Simulation summary

CdAgPdBa in R3m, lattice parameters set to BaPdAgIn values
functional: GGA-PBEsol
in-plane ρλ product: 14.13 10⁻¹⁶ Ω m²
c-axis resistivity scaling figure of merit (ρ0λ): 28.39 10⁻¹⁶ Ω m²

SrMg3Pd2 in P6/mmm
functional: GGA-PBEsol
in-plane ρλ product: 17.30 10⁻¹⁶ Ω m²
c-axis resistivity scaling figure of merit (ρ0λ): 9.468 10⁻¹⁶ Ω m²
Poisson's ratio (Voigt–Reuss–Hill average): 0.285
longitudinal wave velocity of the polycrystalline aggregate: 4.463 km s⁻¹
speed of sound (shear waves, polycrystal): 2.449 km s⁻¹
Debye temperature from elastic constants: 292.4 K